Computed values

Within SevenNet-0 (machine-learned potential), TiVNb2O8 (Immm) is found to have a bulk modulus of 157 GPa. Within DFT (PBEsol), Pt2AgGa (P4/mmm) is found to have a bulk modulus of 191 GPa. Ba3Lu4O9 (R32) was studied in DFT (PBEsol), where its bulk modulus equals 117 GPa. CsRbKAt3 (C2/m) was studied in DFT (PBEsol), where its bulk modulus equals 10 GPa. Sc6BiSbPS3 (C2) was studied in PET-OMAD-S (machine-learned potential), where its bulk modulus equals 86 GPa. ScZrRhCu (F-43m) was studied in hybrid DFT (HSE06), where its bulk modulus equals 135 GPa. KCuTe (Cmcm) was studied in SevenNet-l3i5 (machine-learned potential) (remark: doubtful: it relaxed to a cell whose proportions differ from the given one's by over 8%), where its bulk modulus equals 13 GPa. Within MACE-MPA-0+D3(BJ) (machine-learned potential), CdHgZn2S4 (Cm) is found to have a bulk modulus of 67 GPa. CoGeSi (F-43m) was studied in DFT (LDA), where its bulk modulus equals 160 GPa. Within DFT (PBEsol), In3Ga2AlP6 (Pmm2) is found to have a bulk modulus of 75 GPa. Within DFT (PBEsol), ZnCd3Te3S (Cm) is found to have a bulk modulus of 48 GPa. Within DFT (PBEsol), CdTlAs3O6 (R3) is found to have a bulk modulus of 25 GPa. InGaAlP3 (Imm2) was studied in PET-OMAD-S+D3(BJ) (machine-learned potential), where its bulk modulus equals 80 GPa. Ti2CN4 (P-3m1) was studied in DFT (PBEsol), where its bulk modulus equals 185 GPa. As2S5 (Fdd2) was studied in DFT (r2SCAN), where its bulk modulus equals 7 GPa. Within PET-MAD-S 1.6 (machine-learned potential), Ag2MgGeSeTe3 (Cm) is found to have a bulk modulus of 44 GPa. CaCdSi (P63/mmc) was studied in DFT (PBEsol), where its bulk modulus equals 50 GPa. Within HISS, V2CuSi (P4/mmm) is found to have a bulk modulus of 204 GPa. BaMgRh2N2 (P4/mmm) was studied in hybrid DFT (HSE06), where its bulk modulus equals 98 GPa. MgScZr2 (Pmm2) was studied in SevenNet-l3i5 (machine-learned potential), where its bulk modulus equals 54 GPa. Within DFT (PBEsol), In4AlSb5 (I-4m2) is found to have a bulk modulus of 44 GPa. KInS (P2_1/m) was studied in DFT (PBEsol), where its bulk modulus equals 17 GPa. La2Ni2AsP (P-6m2) was studied in MACE-MPA-0 (machine-learned potential), where its bulk modulus equals 96 GPa. Zn2PBr (P-4m2) was studied in DFT (PBEsol), where its bulk modulus equals 51 GPa.